According to r2SCAN, tetragonal YScRhPt (space group P4mm, tetragonal) has a formation energy from the elements of -1.1 eV/atom.
According to rev-vdW-DF2, rhombohedral HfTi5AlC3 (space group R3m, rhombohedral) has an electronic density of states near the Fermi level (within about 0.4 eV) of 0.513 states/eV per atom.
According to HSE06, a neutral Pd-on-Sc antisite (next to 8 Pd and 6 Sc) in Sc4IrPd3 (space group P4/mmm) (32-atom cell) has an electronic density of states near the Fermi level (within about 0.4 eV) of 0.439 states/eV per atom.
According to PBEsol, a neutral H interstitial in Li2PbSnS2Se2 (space group C2) (32-atom cell) has a calculated widest band gap in the vicinity of the Fermi level of 1.225 eV and a calculated occupied-unoccupied gap of 0.000 eV.
According to r2SCAN, a (010) slab of orthorhombic YbNiC2 (space group Amm2, orthorhombic) (film 4.5 angstroms in thickness) (remark: 4f moments left out) has a net spin moment of 0.0 μ_B/atom.
According to MACE-MPA-0 (machine-learned potential), hexagonal BaAuO2 (space group P63/mmc, hexagonal) has a bulk modulus B of 41 GPa.
At the r2SCAN level, Se substituting for As (site 3 of 5) in Ga7P2As5 (space group Cm) (1 in 10) shows a unit cell dimension a of 17.33 Å, a lattice parameter b of 3.990 Å, a cell length c of 9.747 Å, a mean dopant-site bond length (CN = 4) of 2.556 Å and an atomic volume change ΔΩ/Ω0 of 1.576 %.
At the HSE06 level, LaAlPb2 (space group P-3m1) shows an electronic density of states near the Fermi level (within about 0.4 eV) of 0.400 states/eV per atom and a highest Gamma-point phonon wavenumber of the calculated cell of 224.1 cm-1.